{"compound": "amorphous AlOF", "system": "ligand transfer F* + TiCl4 → Cl* + TiFCl3, which hands Cl to a top Al atom (originally bonded to 4 F and 2 O), 1.39 nm² cell", "method": "r²SCAN+rVV10", "remark": "this method missed its lab check on barriers; a higher saddle may lie on the way; a lower path may exist; one site of one small amorphous model; the barrier may be largely the molecule's release from another site; the product has a lower form; the starting site has a lower form", "overall energy barrier, desorption included (largest energy rise from any state to any later state) [eV]": 2.68}
{"compound": "fluorinated (-111) facet of m-HfO2 carrying 18.3 F per square nanometre", "system": "ligand transfer F* + Sn(acac)2 → acac* + SnF(acac), which hands acac to a top Hf atom (originally bonded to 5 F and 3 O), 1.31 nm² slab cell", "method": "RPBE//r²SCAN+rVV10", "remark": "r2SCAN+rVV10 missed its lab check on barriers; a lower path may exist; the starting site has a lower form; the surface is metastable, as it has a lower form", "overall energy barrier, desorption included (largest energy rise from any state to any later state) [eV]": 1.11}
{"compound": "hydrogen ingress at the Al/Sc-terminated (111) face of Al3Sc", "system": "weakest-bound of 9 H adatoms per supercell (10.3 atoms/nm²), from its preferred subsurface site in the top 2.15 Å to its preferred site 2.15 to 4.3 Å below the surface, others still adsorbed", "method": "rev-vdW-DF2", "remark": "not checked against measurements", "effective barrier for the overall process, ZPE not included [eV]": 0.55, "zero-point energy (ZPE) contribution to the activation barrier [eV]": -0.06, "pre-exp. factor (300 °C) [s⁻¹]": 1.1e+13}
{"compound": "H-terminated GaN(0001)", "system": "reaction H(g) + H* → H2(g) (abstraction by a radical) at a surface Ga atom, θ_H = 0.75 ML, cell area 1.05 nm²", "method": "RPBE//r²SCAN+rVV10", "remark": "r2SCAN+rVV10 missed its lab check on barriers; no saddle was found", "overall activation energy, largest rise from any state to a later one, with desorption included [eV]": 0.00}
{"compound": "C migration at Pd(111) (toward the bulk)", "system": "starting at the energetically preferred surface site and ending at the preferred site in the first 2.15 Å below the surface, 1.7 C atoms/nm²", "method": "RPBE on rescaled rev-vdW-DF2 geometries", "effective barrier for the overall process, ZPE not included [eV]": 0.19}
{"compound": "inward migration of Cl at the NiSi2(111) surface with Si termination", "system": "starting at the energetically preferred surface site and ending at the preferred site in the first 2.58 Å below the surface, 2.0 Cl atoms/nm²", "method": "r²SCAN+rVV10 on rescaled rev-vdW-DF2 geometries", "remark": "not checked against measurements; a lower route may have been missed; the saddle leads to a state with a displaced host atom", "effective barrier for the overall process, ZPE not included [eV]": 6.69}
{"compound": "AlN(0001), with OH on three in four of the top Al atoms and H2O on the rest", "system": "etch step *Al + *OH + HF(g) + NH3(g) → *Al-F + H2O(g) + NH3(g) (HF turning OH into H2O, with NH3 as the proton's relay), 1.00 nm² cell", "method": "rev-vdW-DF2//r²SCAN+rVV10", "remark": "not checked against measurements; a barrierless path may exist; a better way to the gas may need less; a higher saddle may lie on the way; other bonds change too; the polar slab has an unscreened field; the saddle covers only a later part of the step; the surface is metastable, as it has a lower form", "overall activation energy (maximum energy rise from any state to any later state, desorption included) [eV]": 1.41}
{"compound": "Ru(0001) with a terrace F density of 4.0 per nm²", "system": "etch step *RuF4 + *F → RuF5(g) (the Ru is an adatom, and takes F from the terrace), 1.01 nm² slab cell", "method": "r²SCAN+rVV10", "remark": "not checked against measurements; the open-shell product is less sure", "overall energy barrier, desorption included (largest energy rise from any state to any later state) [eV]": 5.16}
{"compound": "Ir(111) with a terrace Cl density of 3.9 per nm²", "system": "etch step *IrCl3 + *Cl → IrCl4(g) (the Ir is an adatom, and takes Cl from the terrace), 1.02 nm² slab cell", "method": "rev-vdW-DF2//r²SCAN+rVV10", "remark": "not checked against measurements; the open-shell product is less sure", "overall energy barrier, desorption included (largest energy rise from any state to any later state) [eV]": 4.48}
{"compound": "fluorinated (111) surface of cubic bixbyite In2O3, 3.4 F atoms/nm²", "system": "ligand transfer F* + Si(CH3)3(NMe2) → NMe2* + SiF(CH3)3, which hands NMe2 to a top In atom (originally bonded to 3 O and 3 F), 1.78 nm² slab cell", "method": "RPBE//r²SCAN+rVV10", "remark": "r2SCAN+rVV10 missed its lab check on barriers; a higher saddle may lie on the way; includes a rearrangement after desorption; the barrier may be largely the molecule's release from another site", "overall energy barrier, desorption included (largest energy rise from any state to any later state) [eV]": 2.69}
{"compound": "inward migration of O at the TaSi2(10-12) surface with Si termination", "system": "weakest-bound atom of a 4.9 atoms/nm² O adlayer (5 per supercell), from its preferred adsorption site to its preferred subsurface site in the top 2.15 Å, others still adsorbed", "method": "r²SCAN+rVV10 on rescaled rev-vdW-DF2 geometries", "remark": "not checked against measurements; the saddle leads to a state with a displaced host atom", "effective barrier for the overall process, ZPE not included [eV]": 1.65}
{"compound": "S migration at Al(111) (toward the bulk)", "system": "starting at the energetically preferred surface site and ending at the preferred site in the first 2.15 Å below the surface, 2.0 S atoms/nm²", "method": "rev-vdW-DF2", "remark": "not checked against measurements", "effective barrier for the overall process, ZPE not included [eV]": 2.12, "zero-point energy (ZPE) contribution to the activation barrier [eV]": -0.02, "pre-exp. factor (300 °C) [s⁻¹]": 7.3e+12}
{"compound": "α-Al2O3(0001) slab with a fluorinated surface holding 15.3 F per nm²", "system": "ligand transfer F* + AlCl(CH3)2 → Cl* + AlF(CH3)2, which hands Cl to a top Al atom (originally bonded to 3 O and 3 F; already with 2 Cl in place of as many F), 1.37 nm² slab cell", "method": "rev-vdW-DF2//r²SCAN+rVV10", "remark": "r2SCAN+rVV10 missed its lab check on barriers; a lower path may exist; a surface atom is also pulled from its site; the product has a lower form", "overall energy barrier, desorption included (largest energy rise from any state to any later state) [eV]": 1.71}
{"compound": "clean (110) facet of rutile-structured TiO2", "system": "etch step *OH + *OH → *O + H2O(g) (H2O forming from OH and a neighbouring OH; once the site has reacted with 2 HBr), 1.15 nm² slab cell", "method": "rev-vdW-DF2//r²SCAN+rVV10", "remark": "not checked against measurements; a better way to the gas may need less; sensitive to the slab's thickness; the initial surface may have a lower form", "overall energy barrier, desorption included (largest energy rise from any state to any later state) [eV]": 1.91}
{"compound": "H-covered 4H-SiC(11-20)", "system": "reaction H(g) + H* → H2(g) (abstraction by a radical) at a surface Si atom, in-plane supercell area 1.07 nm²", "method": "rev-vdW-DF2//r²SCAN+rVV10", "remark": "r2SCAN+rVV10 missed its lab check on barriers; no saddle was found", "overall activation energy, largest rise from any state to a later one, with desorption included [eV]": 0.07}
{"compound": "migration of the O atom deeper into C54-type TiSi2 at its Si-terminated (111) surface", "system": "axes a < b < c, 1.5 O atoms/nm², from its most stable site on the surface to that up to 2.15 Å deep", "method": "r²SCAN+rVV10 on rescaled rev-vdW-DF2 geometries", "remark": "not checked against measurements; the clean surface is partly reconstructed", "effective barrier for the overall process, ZPE not included [eV]": 1.98}